DFT results

Calculations on Ba2TmRuO6 (Fm-3m) with HSE06 yield an ε∞ of 5.03, a n of 2.24, a refractive index anisotropy (Δn) of 0.000, a R (below Eg) of 0.147 and an electronic polarisability of 19.5 Å³ per formula unit. With r2SCAN+U and HSE06, we obtain for Sr4LaMn5O13 (Pm) an ε∞ of 4.97, an ionic dielectric constant of 14.3, a n of 2.23, a refractive index anisotropy (Δn) of 0.021, a R (below Eg) of 0.145 and an electronic polarisability of 39.2 Å³ per formula unit. Calculations on MoTeS (R3m) with HSE06 yield an ε∞ of 14.1, a n of 3.76, a refractive index anisotropy (Δn) of 1.502, a R (below Eg) of 0.336 and an electronic polarisability of 12.4 Å³ per formula unit. With r2SCAN and r2SCAN+rVV10, we obtain for La3AsS6 (Cmc21) an ε∞ of 6.13, an ionic dielectric constant of 7.28, a n of 2.48, a refractive index anisotropy (Δn) of 0.039, a R (below Eg) of 0.180 and an electronic polarisability of 40.7 Å³ per formula unit.